We ran ωB97M-V//r2SCAN+rVV10 on SiH3(NSi2H6) adsorbed on model SiOCH: methylated a-SiO$_2$, 2.8 Si-CH$_3$ nm⁻², 1.4 OH nm⁻² (1.45 nm² surface unit cell) (remark: not checked against measurements; one patch of a glass that a learned potential made; the slab may have a lower form) and found that its ΔE$_{ads}$ for the molecularly adsorbed state (negative = stable) is -0.62 eV. When MoOCl4 adsorbed on a full inhibitor layer of butanal (bound by butanal → C4H7O* + ½ H2; 5.6 per nm²) on clean TiN(100) (1.78 nm² surface unit cell) is calculated with rev-vdW-DF2//r2SCAN+rVV10 (remark: not checked against measurements; the adsorbed precursor is ionized, so this holds only at about one per cell), the ΔE$_{ads}$ for the molecularly adsorbed state (negative = stable) is -1.38 eV.